Calculated properties

compound; space group; system; functional; remark; result; measured
orthorhombic ordered Sn0.1Ge0.3Si0.6; Imm2, No. 44; -; BEEF-vdW; -; lowest optical phonon at the zone centre (negative if imaginary) 50.37 cm⁻¹; -
Cd3Hg2Se5; R3m; -1% biaxial strain in the (10-10) plane; CAM-B3LYP+SOC; -; calculated smallest direct gap 2.733 eV; -
YCu4Zn2; I4/mmm; +2.25% biaxial strain in the (001) plane, other dimensions held; r2SCAN; without LO-TO splitting; highest zone-center phonon 258 cm-1; -
orthorhombic Zr3NiO; Cmcm, No. 63; -; PBEsol+DMFT; -; "largest lasting moment of a d shell in the paramagnet 0.043 μB; largest instantaneous moment of a d shell 1.060 μB; mass enhancement of the quasiparticles 1.058"; -
orthorhombic ordered TlOCl0.5I0.5; Pmm2, No. 25; -; PBEsol+D3; -; density of states within about 0.2 eV of the Fermi level 0.126 states/eV per atom; -
double perovskite Ba2ScSbO6; -; -; TPSS; -; formation energy -2.80 eV/atom; -
Mg2CdZnO4; R3m; +3% uniaxial strain along [0001]; PBEsol; -; volume 10.5 Å³/atom; -
hexagonal Zr3Ir2PdAl3; P-62m, No. 189; -; r2SCAN; -; volume 17.4 Å³/atom; -
rhombohedral ordered CdS0.5Se0.25Te0.25; R3m, No. 160; -; r2SCAN; -; volume 28.5 Å³/atom; -
Y4CS2; Cmmm; -; SevenNet-l3i5 (machine-learned potential); -; lowest optical phonon at the zone centre (negative if imaginary) 94.62 cm⁻¹; -
chalcopyrite AgFeSe2; -; -; HISS; -; calculated band gap 2.13 eV; band gap = 0.23 eV (chalcopyrite)
Ta2O5; Pmmn; on the lattice of V2O5; r2SCAN+D3(BJ); -; lowest optical phonon at the zone centre (negative if imaginary) 34.98 cm⁻¹; -
Ti2InSb3; P-4m2; -; PET-OMAD-S (machine-learned potential); -; "elastic constant C44 49.84 GPa; Poisson's ratio (Hill average) 0.253; longitudinal speed of sound in a polycrystal 4.717 km/s; transverse speed of sound in a polycrystal 2.713 km/s; elastic Debye temperature 323.8 K"; -
Ga6P3NSb2; Cm; -; SevenNet-0 (machine-learned potential); -; "transverse speed of sound in a polycrystal 2.017 km/s; elastic Debye temperature 241.8 K"; -
orthorhombic Sr2MgAu; Amm2, No. 38; -; r2SCAN; -; resistivity at 300 K 29.3 μΩ cm; -
BaLuO6Cl; P312; -; r2SCAN; -; "density 5.545 g/cm³; mean distance to the nearest neighbour 1.853 Å; lattice constant a 5.304 Å; lattice constant c 5.455 Å; mean distance from the Cl site to its 6 nearest neighbours 1.687 Å"; -
monoclinic ordered Cd0.2Mg0.6Zn0.2S0.4Te0.6; Cm, No. 8; -2.4% biaxial strain in the (001) plane, other dimensions held; HISS; -; calculated smallest direct gap 2.688 eV; -
NiSnIn; Imma; -; HISS; -; density of states within about 0.2 eV of the Fermi level 0.305 states/eV per atom; -
L21 HfPd2In; -; -; HSE06; -; volume 17.6 Å³/atom; -
tetragonal Pd2Ge; I4/mmm, No. 139; -; vdW-DF-cx; -; "resistivity times mean free path, ρλ (in the basal plane) 17.00 10⁻¹⁶ Ω m²; resistivity times mean free path, ρλ (along c) 6.954 10⁻¹⁶ Ω m²; energy relative to the P-62m structure 171.8 meV/atom"; -
tetragonal BaTeSe2; P4mm, No. 99; -1% biaxial strain in the (001) plane; PET-OMAD-S (machine-learned potential); -; volume 29.7 Å³/atom; -
tetragonal SrYSi; P4/nmm, No. 129; -; HSE06; -; density of states within about 0.2 eV of the Fermi level 0.818 states/eV per atom; -
SiO2; C2; +0.75% uniaxial strain along [100]; r2SCAN; -; "energy relative to the unstrained cell 0.190 meV/atom; uniaxial stress, positive in tension 0.484 GPa"; -
B3 AlSb; -; -1.5% biaxial strain in the (110) plane; HSE06; -; calculated smallest direct gap 2.305 eV; unstrained AlSb (zincblende, F-43m): smallest direct gap = 2.22 eV (298 K, electroreflectance)
tetragonal Sn4S5; I4/m, No. 87; -; HSE06; without LO-TO splitting; highest zone-center phonon 211 cm-1; -
orthorhombic ZnGePAs; I212121, No. 24; -; HSE06; doubtful: it includes the strain energy of another functional's geometry; formation energy -0.25 eV/atom; -
trigonal Ti3TaSn2; P-3m1, No. 164; -; HSE06; -; "elastic constant C33 240.0 GPa; elastic constant C44 58.78 GPa; Poisson's ratio (Hill average) 0.315; longitudinal speed of sound in a polycrystal 5.053 km/s; transverse speed of sound in a polycrystal 2.629 km/s; elastic Debye temperature 334.5 K"; -
Cu2GeTe3; Imm2; +1% biaxial strain in the (010) plane; PBEsol; without LO-TO splitting; highest zone-center phonon 215 cm-1; -
cubic CuInGa4O8; F-43m, No. 216; -; MACE-MPA-0 (machine-learned potential); -; bulk modulus 150 GPa; -
orthorhombic TaMoPd2; Cmmm, No. 65; -; PBEsol; -; "lowest optical phonon at the zone centre (negative if imaginary) 71.81 cm⁻¹; electron-phonon coupling constant λ 0.402; electrons' mean free path at 300 K 6.734 nm"; -
orthorhombic WTiSi2; Imm2, No. 44; -; SevenNet-l3i5 (machine-learned potential); -; "shear modulus (Hill average) 69.65 GPa; Young's modulus (Hill average) 183.9 GPa; Poisson's ratio (Hill average) 0.320; longitudinal speed of sound in a polycrystal 5.691 km/s; transverse speed of sound in a polycrystal 2.926 km/s; elastic Debye temperature 398.3 K"; -
trigonal Ni9InSb2; P-3m1, No. 164; -; MACE-MPA-0 (machine-learned potential); without LO-TO splitting; highest zone-center phonon 240 cm-1; -